Calculated properties

Crystal & Case & Theory & Sc-N distance (center to ligand) [Å] & N-Sc-N angle [degrees] \\
\hline
gaseous Sc(NMe2)3⁻ & doublet, anion of: tris(dimethylamido)scandium & ωB97X-D3(BJ) & 2.042 & 110 \\